Simulation summary

Pb4SSe2Te (P-4m2) by hybrid DFT (HSE06) → calculated band-gap energy 0.99 eV
tetragonal AuCuIn4Sc6 (I4/mmm), ε_biax = +3% in the (001) plane, all other strains zero by hybrid DFT (HSE06) → calculated band-gap energy 0.00 eV
orthorhombic AsCdCs2MgP (I2_12_12_1) by hybrid DFT (HSE06) → calculated band-gap energy 1.38 eV
BeO (Pm-3n), at 10 GPa by PBEsol+D3(BJ) → calculated band-gap energy 5.32 eV [expt.: BeO (wurtzite, P63mc) at ambient pressure: band gap = 10.59 eV]
trigonal Al2NiRh (P3m1) by HSE12+SOC → calculated band-gap energy 0.00 eV
HfV2SiC4 (P3m1), on the lattice of HfCr2SiC4 by DFT (r2SCAN) → calculated band-gap energy 0.00 eV
rhombohedral CO2 (carbon dioxide) (R-3m), pressurized to 3 GPa by DD-PBE0 → calculated band-gap energy 11.61 eV
orthorhombic HgSTe2Zn2 (Imm2) by HISS → calculated band-gap energy 1.46 eV
CsKMg2Sb2 (P4mm) by ωB97X → calculated band-gap energy 5.17 eV
tetragonal AsB5N4 (I-4) by hybrid DFT (HSE06) → calculated band-gap energy 4.20 eV
Na2GaI3 (Immm) by PBEsol0 → calculated band-gap energy 3.86 eV
tetragonal Sr3Al2O6 (tristrontium aluminate) (I4/mmm) by optPBE-vdW → calculated band-gap energy 2.08 eV [expt.: Sr3Al2O6 (Pa-3): band gap = 6.3 eV]
trigonal Ca2LaS3 (P-3m1) by DFT-LDA → calculated band-gap energy 0.00 eV
orthorhombic CsPbBr3 (Pnma), -0.8% uniaxial strain along [001] by HISS → calculated band-gap energy 3.99 eV
trigonal Ag2As2BaSr (P-3m1), at the lattice parameters of BaSrAg2P2 by LDA (VWN) → calculated band-gap energy 0.00 eV
cubic Ag3Te4V (P-43m), ε_biax = +2% in the (110) plane, all other strains zero by rSCAN → calculated band-gap energy 0.51 eV